HSE06, on r2SCAN's cells predicts that TlSe-type TlInS₂ has a strain-induced shift in HSE06 Eg at 1% in-plane tension of 21 meV. r2SCAN+rVV10 predicts that Na2TcI6 (C2/m) has an average volume per atom of 36.2 A^3/atom. r²SCAN predicts that TlAgS (P6₃/mmc) has an average volume per atom of 24.4 A^3/atom. r²SCAN gives CaCuOF (P4/nmm) an average volume per atom of 11.9 A^3/atom. LAK predicts that chalcopyrite ZnSiP₂ has a mass density of 3.32 g cm⁻³ and a formation energy ΔEcp relative to the most competing phases of -147 meV per atom. As measured, it has a density of 3.39 g/cm³ (X-ray). r²SCAN predicts that Ba₂AlRuO₆ (Fm3̄m) has a maximum local moment m_max of 1.49 Bohr magnetons, a saturation magnetization of 0.00 T and an energy advantage of parallel spin alignment over the best alternative arrangement of -57 meV per magnetic atom. r2SCAN+U predicts that KMn₂O₄ (P1) has an average volume per atom of 13.5 A^3/atom. r2SCAN+rVV10 gives CaTiFe₃P₃ (P4/nmm) an average volume per atom of 14.6 A^3/atom. r2SCAN+rVV10 gives defect chalcopyrite HgIn₂Te₄ a mass density of 6.35 g cm⁻³, a formation energy ΔEcp relative to the most competing phases of -23 meV per atom and an atomization energy per atom of 2.67 eV per atom. As measured, it has a density of 6.34 g/cm³ (tetragonal, chalcopyrite type, directly measured). r²SCAN gives Fe3RhB2 (Fmm2) a calculated E_gap of 0.00 eV. GGA-PBE predicts that CrPS (P2₁3) has a calculated E_gap of 0.97 eV. rev-vdW-DF2 gives WReP (F4̄3m) an average volume per atom of 16.6 A^3/atom. r2SCAN+rVV10 gives Si₄BiAs₅ (Cm) an average volume per atom of 25.2 A^3/atom. GGA-PBE gives Cs₅RbPdTe₂ (I4̄m2) a mass density of 3.62 g cm⁻³, a formation energy ΔEcp relative to the most competing phases of 29 meV per atom and an atomization energy per atom of 2.10 eV per atom. HSE predicts that Sn₅Sb₂Te₈ (R3̄m) has a calculated minimum direct band gap of 0.37 eV. r²SCAN predicts that tetragonal scheelite BiVO₄ (I4₁/a) has a mass density of 7.06 g cm⁻³, a formation energy ΔEcp relative to the most competing phases of -65 meV per atom and an atomization energy per atom of 5.17 eV per atom. Experimentally, BiVO4 (pucherite, Pbcn) has a density of 6.57 g/cm³ (calculated from X-ray cell). r2SCAN+U gives SrLaMnWO6 (I-4) a calculated E_gap of 1.46 eV. r²SCAN gives PrPt₂ (Fd3̄m) a mass density of 14.96 g cm⁻³, a formation energy ΔEcp relative to the most competing phases of -53 meV per atom and a Fermi-level density of states of 0.26 per eV per atom. r2SCAN+U predicts that Sr₂MnMoO₅ (Ima2) has a mass density of 5.21 g cm⁻³ and a formation energy ΔEcp relative to the most competing phases of 25 meV per atom. r²SCAN gives LuMg2 (I4/mmm) a mass density of 5.03 g cm⁻³, a formation energy ΔEcp relative to the most competing phases of 23 meV per atom, an atomization energy per atom of 2.61 eV per atom and a Fermi-level density of states of 0.61 per eV per atom. r²SCAN predicts that La₃Pt₂Sn₃ (P6̄2m) has a total magnetic moment per atom of 0.00 μB/atom. r²SCAN gives La₂HgO₄ (C2/m) a total magnetic moment per atom of 0.00 μB/atom. r2SCAN+U+rVV10 gives AgMnSbBr₆ (Pnn2) a total magnetic moment per atom of 0.00 μB/atom. HSE gives LiMnAs (P4/nmm) a calculated minimum direct band gap of 1.82 eV. PBE+U predicts that orthorhombic Na₂CrO₄ (Cmcm) has a mass density of 2.68 g cm⁻³. Measurements on it find a density of 2.723 g/cm³ (given as specific gravity). r2SCAN+U predicts that CoF4 (I41/a) has a mass density of 3.61 g cm⁻³. r²SCAN gives Li₂MgGeO₄ (Pmn2₁) a heat of formation of -2.36 eV per atom. r²SCAN predicts that Tl₃SeF (R3c) has a total magnetic moment per atom of 0.00 μB/atom. r²SCAN predicts that Li4Pt2PbSi (P-4m2) has an average volume per atom of 14.7 A^3/atom. r²SCAN gives LiBe₂BO₄ (Pmn2₁) a K0 of 199 GPa. r²SCAN predicts that Rb₂CuMo₂Br₉ (R3m) has an average volume per atom of 32.7 A^3/atom. HSE gives AlHfO₂N (Pnma) a total magnetic moment per atom of 0.00 μB/atom.